Calculated properties

Q: What does r²SCAN give for PaCuO4 in I4/mcm?
A: The net magnetic moment is 0.00 μB per atom.

Q: What does r²SCAN give for ZnNi4Zr in F-43m?
A: The net magnetic moment is 0.00 μB per atom.

Task: estimate the r2SCAN+rVV10 result for Bi5Co4Zr4Y2K3Se2 in R3m.
Answer: net magnetic moment 0.00 μB per atom

Q: What does r2SCAN+rVV10 give for As2S9 in R32?
A: The net magnetic moment is 0.00 μB per atom.

Task: estimate the r2SCAN+rVV10 result for CaAl2As2 in R-3m.
Answer: net magnetic moment 0.00 μB per atom

Task: estimate the PBEsol result for In6Zr9N13 in P-3m1.
Answer: net magnetic moment 0.00 μB per atom

Q: What does r²SCAN give for NaB4C2N3 in C2/c?
A: The net magnetic moment is 0.00 μB per atom.

Q: What does r2SCAN+D4 give for TaSc6Te7I7 in R32 (remark: the magnetic order is undecided)?
A: The net magnetic moment is 0.10 μB per atom.

Task: estimate the r2SCAN+rVV10 result for YAgCs2Br4Cl2 in I4/mmm.
Answer: net magnetic moment 0.00 μB per atom

Task: estimate the r²SCAN result for WP6O9 in P6_3/mmc.
Answer: net magnetic moment 0.00 μB per atom

Task: estimate the r²SCAN result for Na12K17 in I-43m.
Answer: net magnetic moment 0.00 μB per atom

Task: estimate the r2SCAN+rVV10 result for Sc3As2S in Immm.
Answer: net magnetic moment 0.00 μB per atom

Task: estimate the HSE06 result for LuGd7Si6O24 in R3 (remark: the magnetic order is undecided).
Answer: net magnetic moment 0.18 μB per atom

Q: What does r²SCAN give for WTiN2 in P6_3/mmc?
A: The net magnetic moment is 0.00 μB per atom.

Task: estimate the r²SCAN result for Nb2Sr3O7 in I4/mmm.
Answer: net magnetic moment 0.00 μB per atom

Q: What does r²SCAN give for CuIr2B in Cmcm?
A: The net magnetic moment is 0.00 μB per atom.

Q: What does r²SCAN give for Zr3O in P6_322?
A: The net magnetic moment is 0.00 μB per atom.

Q: What does HSE06 give for MgAc2GeO6 in R32?
A: The net magnetic moment is 0.00 μB per atom.

Q: What does r²SCAN give for Pd3W in R-3m?
A: The net magnetic moment is 0.00 μB per atom.

Q: What does r²SCAN give for Ti10Ge7 in P-31m?
A: The net magnetic moment is 0.00 μB per atom.

Task: estimate the r²SCAN result for Al4Co7Te2 in P4mm (remark: the magnetic order is undecided).
Answer: net magnetic moment 0.33 μB per atom

Task: estimate the r²SCAN result for Al2GaTa in I-4m2.
Answer: net magnetic moment 0.00 μB per atom

Q: What does r²SCAN give for Os3Hf2Si in P6_3/mmc?
A: The net magnetic moment is 0.00 μB per atom.

Task: estimate the r²SCAN result for PtRh3CsGe3 in Cmmm.
Answer: net magnetic moment 0.00 μB per atom